{"formula": "Σ39 (752)[-111] symmetric tilt grain boundary in fcc Rh", "xc": "r2SCAN meta-GGA", "remark": "this method missed its lab check", "interfacial energy of the grain boundary [J/m²]": 1.557, "excess volume per unit area [Å]": 0.28}
{"formula": "Σ9 (552)/(-1-12)[1-10] asymmetric tilt grain boundary in bcc Nb", "xc": "DFT (PBEsol)", "remark": "the same calculation in r2SCAN missed its lab check", "specific grain boundary energy [J/m²]": 1.296}